First-principles data

## CH2C(C)C(CH2)CH2 + O → CH2C(C)C(CH)CH2 + OH reaction with all species adsorbed on Ru(10-15)
harmonic transition-state theory on RPBE//rev-vdW-DF2 results
base-10 logarithm of the per-site forward rate constant in s⁻¹ at 200 °C and unit coverages: -6.7
base-10 logarithm of the per-site forward rate constant in s⁻¹ at 300 °C and unit coverages: -3.3
base-10 logarithm of the per-site forward rate constant in s⁻¹ at 400 °C and unit coverages: -0.9
base-10 logarithm of the per-site reverse rate constant in s⁻¹ at 300 °C and unit coverages: -1.2